We ran PBEsol on the band of the Si-C stretch of CH3 bonded to Si (mixed with the motion of the slab's own bonds; 8 modes per cell) on α-cristobalite SiO2(101) with 4.9 Si-CH3 per nm² (A_cell = 1.6 nm²) and found that its avg. bond length (stretching bonds) is 1.848 Å.